4H-SiC, calcium-on-carbon substitution, 4H, h-site C, charge +3, 1 unpaired electron, off-site relaxation of Ca; r2SCAN (remark: rough, as its electronic state depends on the k-points); distance from Ca to Si (the 2 nearest Si among the neighbors of Ca and of its starting site): 2.42 Å; stretching force constant between Ca and Si (the 2 nearest Si among the neighbors of Ca and of its starting site): 11.4 eV/Å²; distance from Ca to C (the 2 nearest C among the neighbors of Ca and of its starting site): 2.51 Å; stretching force constant between Ca and C (the 2 nearest C among the neighbors of Ca and of its starting site): 2.4 eV/Å²; distance from Ca to C (the 3rd to 4th nearest C among the neighbors of Ca and of its starting site): 2.55 Å; stretching force constant between Ca and C (the 3rd to 4th nearest C among the neighbors of Ca and of its starting site): 1.9 eV/Å²